First-principles data

Formula & Case & Theory & Remark & Summed Bader partial charge of the atoms supplied by the gas (after reaction, before product desorption) [e] \\
\hline
fluorinated bixbyite In$_{2}$O$_{3}$(111) surface with 3.4 bridging F/nm² & etch step *InF + HF(g) → *InF-F + H (on 1 O) (HF splitting its H-F bond), at a site with one In that starts bonded to O at 2.15, O at 2.16, O at 2.20, O at 2.25, O at 2.27 and F at 2.28 Å, 1.78 nm² cell & r²SCAN+rVV10 & charges from the smooth valence density & -0.06 \\
pristine GaP(110) & etch step *GaBr2 + Br2(g) → *GaBr2-Br + Br (on 1 P), where Br is shared with Ga (Br2 splitting its Br-Br bond; once the site has reacted with 2 Br2), A$_{cell}$ = 1.25 nm² & r²SCAN+rVV10 & charges from the smooth valence density & -0.85 \\